DFT results

| crystal | symmetry | functional | result |
|---|---|---|---|
| La2TaO4Cl3 | Pmmn | r2SCAN | energy separation between the two highest valence bands 0.00 eV |
| F6 In1 Na2 V1 | P1 | r2SCAN+U shifted to the HSE06 gap | photon energy hν at the 1 per micron onset of direct absorption 3.34 eV; calculated absorption onset relative to the band gap 0.06 eV; photon energy hν at the 10 per micron onset of direct absorption 5.49 eV; direct absorption coefficient at 589 nm 0.00 per μm; maximum theoretical PV efficiency for a 0.5-micrometer-thick absorber (direct absorption only) 1.0 % |
| Ge3 In3 Y2 | Pmmm | r2SCAN | average Bader charge of Y 1.56 e; average Bader charge of In -0.21 e; average Bader charge of Ge -0.83 e |
| Ca1 Co1 Ga1 | P4/nmm | r2SCAN | shear modulus G 37.5 GPa; elastic modulus 90.7 GPa; Poisson's ratio (μ) 0.21; crystallographic density Dx 4.64 g/cm3; K 51.7 GPa; universal anisotropy index (5G_V/GR + KV/KR − 6) 0.53 |
| C10H12N2O5 | P21 | r2SCAN+rVV10 | ΔHf -0.37 eV/atom |
| La4Bi2AsP | P2/m | r2SCAN+rVV10 | shear modulus G 36.5 GPa; elastic modulus 91.7 GPa; Poisson's ratio (μ) 0.26; crystallographic density Dx 6.96 g/cm3; K 62.7 GPa; universal anisotropy index (5G_V/GR + KV/KR − 6) 1.1 |
| KAgZrSeS2 | P21/m | r2SCAN + SOC | band gap Eg including spin-orbit coupling (r2SCAN) 0.61 eV |
| La3Zn3Si2 | Cmcm | r2SCAN | unscreened plasma frequency 2.00 eV; Fermi-surface rms average of vF 2.74 ×10⁵ m/s; figure of merit ρ0λ 35.7 ×10⁻¹⁶ Ω m²; plasma frequency along the direction where it is lowest 1.59 eV; largest intraband plasma frequency 2.55 eV; resistivity–mean free path product along the best axis 23.1 ×10⁻¹⁶ Ω m² |
| SrZnUO5 | C2/c | r2SCAN | absolute value of the nuclear quadrupole coupling constant of zinc 11.5 MHz; maximum zinc nuclear quadrupole resonance (NQR) frequency 3.43 MHz; Vzz at the U nucleus -24.3 ×10²¹ V/m²; U-site field-gradient asymmetry parameter 0.85 |
| C12H8CdN2O5 | P-1 | r2SCAN+rVV10 shifted to the HSE06 gap | long-wavelength limit of the optical refractive index n∞ 1.86; electronic contribution to the dielectric constant 3.45; 589 nm refractive index 1.93; optical anisotropy Δn in the long-wavelength limit 0.410; birefringence value (Δn) at λ = 589 nm 0.502; Abbe number (νd) 15 |
| Br3 Cs1 Sr1 | Pnma | HSE06 | calculated Eg (direct) 5.88 eV; calculated electronic band gap Eg with SOC included 5.71 eV; calculated Eg^dir (with SOC) 5.71 eV |
| In2 Ir1 Zn1 | P63/mmc | r2SCAN | orbital-resolved DOS at EF for Ir 5d (eV⁻¹ per Ir atom) 0.29; orbital-resolved DOS at EF for Zn 3d (eV⁻¹ per Zn atom) 0.010; orbital-resolved DOS at EF for In 5s (eV⁻¹ per In atom) 0.027; orbital-resolved DOS at EF for In 5p (eV⁻¹ per In atom) 0.18 |